At the AM05 level, H(i)^0 in Al1 Pt5 Sn1 (P4/mmm, #123) (28-atom supercell, referenced to the pure elements) (remark: doubtful: it includes the strain energy of another functional's geometry) shows a defect formation enthalpy ΔHf of -0.19 eV.

At the DFT (PBEsol) level, Al(i)^0 in Al1 As3 Ga2 (Cc, #9) (48-atom supercell, referenced to the pure elements) shows a defect formation enthalpy ΔHf of 2.47 eV.

At the MACE-MPA-0 (machine-learned potential) level, Ti(i)^0 in Co3 Ti5 (P63/mcm, #193) (in the cobalt-rich limit, using a cell of 32 atoms) shows a defect formation enthalpy ΔHf of 2.44 eV.

According to HSE06 hybrid DFT, a neutral As vacancy (site 1 of 2) in CdAs2 (P41212) (24-atom cell, As-rich) (remark: doubtful: it includes the strain energy of another functional's geometry) has a defect formation enthalpy ΔHf of 1.87 eV.

According to DFT (PBEsol), a neutral O interstitial in Si7CGe6 (R3) (28-atom cell, from the pure elements) has a defect formation enthalpy ΔHf of -2.17 eV.

At the optB86b-vdW level, V(Cl)^0 (site 1 of 6) in Br1 Cl3 Fr1 (P1, #1) (30-atom supercell, referenced to the pure elements) (remark: doubtful: it includes the strain energy of another functional's geometry) shows a defect formation enthalpy ΔHf of 1.39 eV.

At the PBEsol+D3 level, V(Ca)^0 in Ca1 I2 (R-3m, #166) (in the iodine-rich limit, using a cell of 36 atoms) (remark: doubtful: it includes the strain energy of another functional's geometry) shows a defect formation enthalpy ΔHf of 0.82 eV.

According to SG4, V(As)^0 (site 1 of 2) in As3 S1 Sn4 (Cmmm, #65) (32-atom supercell, referenced to the pure elements) (remark: doubtful: it includes the strain energy of another functional's geometry) has a defect formation enthalpy ΔHf of 0.82 eV.

According to MACE-MPA-0 (machine-learned potential), Cd(Zn)^0 (site 1 of 2) in Cd1 O6 Zn5 (P31m, #157) (36-atom supercell, referenced to the pure elements) has a defect formation enthalpy ΔHf of 1.20 eV.

According to HSE06 hybrid DFT, H(i)^0 in ordered Mg0.5Zn0.5GaAlO4 (Imm2, #44) (28-atom supercell, referenced to the pure elements) has a defect formation enthalpy ΔHf of 3.12 eV.

According to HSE06 hybrid DFT, Cd(i)^0 in ordered Cd0.875Zn0.125S0.625Se0.375 (P3m1, #156) (48-atom supercell, referenced to the pure elements) (remark: doubtful: it includes the strain energy of another functional's geometry) has a defect formation enthalpy ΔHf of 2.43 eV.

At the r2SCAN+rVV10 level, Cu(In)^0 (site 1 of 2) in Au12 Cu1 In3 (P4/mmm, #123) (32-atom supercell, referenced to the pure elements) shows a defect formation enthalpy ΔHf of 0.55 eV.

According to HSE06 hybrid DFT, a neutral S-on-As antisite in NpAsS (P4/nmm) (24-atom cell, from the pure elements) (remark: doubtful: it includes the strain energy of another functional's geometry) has a defect formation enthalpy ΔHf of -0.74 eV.

At the HSE06 hybrid DFT level, V(Se)^0 (site 3 of 4) in ordered Cd0.8Hg0.2S0.2Se0.8 (Imm2, #44) (30-atom supercell, referenced to the pure elements) (remark: doubtful: it includes the strain energy of another functional's geometry) shows a defect formation enthalpy ΔHf of 2.98 eV.

According to r2SCAN meta-GGA, As(i)^0 in As5 Ca8 Se1 (I-4, #82) (28-atom supercell, referenced to the pure elements) has a defect formation enthalpy ΔHf of 0.95 eV.

According to r2SCAN meta-GGA, V(Zn)^0 in Ga1 Hf4 N2 Zn1 (P-6m2, #187) (32-atom supercell, referenced to the pure elements) has a defect formation enthalpy ΔHf of 2.49 eV.